Calculated properties

Calculations on the (N_C–B_C) defect complex in zinc-blende SiC (3C polytype, charge +1, spin 1/2, about Cs symmetry, nucleus: C with 4 Si at 1.87 to 1.89 Å, 3.1 Å from the atom with the most spin, mean of 2 alike) with r²SCAN on HSE06 geometries (remark: in a test radical the isotropic part was over 25% off the all-electron value) yield a ¹³C isotropic hyperfine parameter a_iso of 3.96 MHz and a dipolar ¹³C hyperfine coupling constant T (A∥ = a_iso + 2T) of 2.60 MHz.